Crystal, System, Theory, Quadrupole coupling eQVzz/h of ⁶⁹Ga [MHz], Net spin on the atom (in its Voronoi cell) [electrons]
monoclinic Ga2O3, "(N_O + Sn_Ga) complex, charge +1, spin 1/2, on the Ga site with 6 O at a mean 2.00 Å and the O site with 3 Ga at a mean 1.87 Å, about Cs symmetry, nucleus: Ga with 6 O at 1.93 to 2.09 Å, 3.42 Å from the atom with the most spin", PBEsol on HSE06 geometries, 9.36, -0.001
hexagonal GaN, "(Ca_Ga + Fe_Ga) complex, charge -1, spin 5/2, about Cs symmetry, nucleus: Ga with 4 N at 1.94 to 1.96 Å, 3.19 Å from the atom with the most spin, mean of 2 alike", DD-PBE0 on HSE06 geometries, -2.53, 0.010